Simulation summary

- Cu3Au-type Pt3V: r²SCAN density of states within about 0.4 eV of the Fermi level 0.873 states/eV per atom, spin polarisation near the Fermi level 55.04 %, largest spin moment on one atom 1.759 μB, orbital moment of the most magnetic element 0.018 μB; vs expt.: Pt3V (phase not stated): ordered moment = 1 μB (for V, 1.7 K, atomically ordered)
- ordered Mg0.375Cd0.375Zn0.25S [P-4]: r²SCANh calculated widest gap near the Fermi level 3.253 eV, calculated gap between filled and empty levels 3.253 eV
- AlCo3Ti2 [P4/mmm], neutral antisite Al on the Ti sublattice, periodic cell with 24 atoms: r²SCAN mean outward shift of the defect site's first shell of neighbours 0.003 Å, largest shift of a host atom 0.031 Å
- ordered In0.5Al0.5Ag3 [P4/mmm]: MS-PBEl volume 17.4 Å³ per atom
- LiTi3O6 [R3], neutral Ti vacancy (site 2 of 3), 40-atom cell: GGA-PBEsol net spin moment of the cell 0.000 μB, largest spin moment on one atom 0.000 μB
- InAlSeS [Cm]: DFT-LDA density of states within about 0.4 eV of the Fermi level 0.095 states/eV per atom
- Nb3Te5 [P1], neutral Nb vacancy (site 2 of 6), 32-site supercell, μ_Te at the Te-rich limit: HSE (remark: doubtful: it includes the strain energy of another functional's geometry) formation energy -1.60 eV
- MoY6O12 [R-3], La dopant on an Y site, substituted fraction x = 1/12: WC (remark: doubtful: it includes the strain energy of another functional's geometry) substitution energy 0.70 eV
- BiSn2Cs6Sb5 [P1]: r²SCAN energy of mixing from Cs3SnSb3 and Cs3SnBi3 in the Cm structure -3.116 meV/atom
- LaCoGe3 [I4mm], (100) surface, 8.6 Å film: HSE03 work function 4.07 eV
- InAgMg2Se4 [Cm]: BLYP calculated band gap 0.25 eV
- CaInBr3, (010) film, about 14 Å thick, with Ag for the outermost In: r²SCAN electron affinity 3.04 eV
- Al [Immm], substitutional Nb atom, substituted fraction x = 1/48: r²SCAN density of states within about 0.4 eV of the Fermi level 0.397 states/eV per atom
- Sn2Pd3Au2 [C2/m]: r²SCAN+SOC density of states within about 0.2 eV of the Fermi level 0.301 states/eV per atom
- Hf4CN3 [P4/mmm], neutral antisite N on the C sublattice, periodic cell with 32 atoms: GGA-PBEsol density of states within about 0.4 eV of the Fermi level 0.267 states/eV per atom
- MgNi4Sb [F-43m]: HSE density of states within about 0.4 eV of the Fermi level 0.512 states/eV per atom
- InAu2IrSc4 [C2/m]: r²SCAN density of states within about 0.4 eV of the Fermi level 0.583 states/eV per atom
- CuRbF3, (100) thin film, t ≈ 12 Å, outermost F atoms replaced with H: GGA-PBEsol (remark: doubtful) spin polarisation near the Fermi level 2.96 %, largest spin moment on one atom 0.486 μB
- Cd4LaGd3Pd8 [Pm-3m]: GGA-PBEsol volume 19.3 Å³ per atom
- MgTiO3 [P-1], (100) surface, 20.1 Å film: HISS ionization energy 7.21 eV
- Zn5AgPt4 [P4/mmm]: GGA-PBEsol lowest optical phonon at the zone centre (negative if imaginary) 38.36 cm⁻¹
- MgCdGe2P4 [I-4], Ag substituting for Cd, 1 in 5: r²SCAN lattice constant a 5.769 Å, lattice constant c 10.62 Å, mean distance from the doped site to its 4 nearest neighbours 2.493 Å, change in volume per atom -0.635 %
- Li4ZnN2 [R-3m]: GGA-PBEsol volume 10.2 Å³ per atom
- PdPt5Ge2Si [Cm], neutral antisite Pt on the Ge sublattice, 27-atom cell, μi = μi(pure element): HSE (remark: doubtful: it includes the strain energy of another functional's geometry) formation energy 2.45 eV
- PtSn3S4Se4 [Pm], Bi dopant on a Sn site (next to 3 S and 3 Se), substituted fraction x = 1/6: DFT-LDA (remark: doubtful: it includes the strain energy of another functional's geometry) substitution energy 1.28 eV
- half-Heusler PdMgSb, (110) slab, slab thickness = 6.6 Å: HSE calculated band gap 0.00 eV
- HfSbSe4 [C2/m]: r²SCAN+D3(BJ) formation energy -0.85 eV per atom
- beta-SnLi [I4_1/amd], neutral Sn vacancy (site 2 of 2), 24-site supercell, μ_Li at the Li-rich limit: r²SCAN formation energy 0.03 eV
- AlAuTi, (11-20) thin film, t ≈ 11 Å, outermost Al atoms replaced with Ga: GGA-PBEsol density of states within about 0.2 eV of the Fermi level 1.014 states/eV per atom, spin polarisation near the Fermi level 1.57 %, largest spin moment on one atom 0.171 μB
- HPN2 [P212121], (100) surface, 9.3 Å film: r²SCAN ionization energy 6.19 eV
- La2OS2, (010) thin film, thickness: approx. 8 Å, indexing: ordered cell, substitution: Te for outermost S: HISS electron affinity 3.37 eV
- InGa2As3 [C2221], (110) surface, 5.5 Å film: HISS calculated band gap 1.69 eV